DFT results

Compound, Functional, "200 °C forward rate constant, log10(k/s⁻¹)", "300 °C forward rate constant, log10(k/s⁻¹)", "400 °C forward rate constant, log10(k/s⁻¹)", "log10 of the reverse rate constant in s⁻¹ at 300 °C, per site at unit coverages"
CH3CHCH_ads → CH3CCH_ads + H_ads on silicon-terminated TaSi2(10-12), harmonic transition-state theory on RPBE//rev-vdW-DF2, 4.5, 5.9, 6.8, 6.3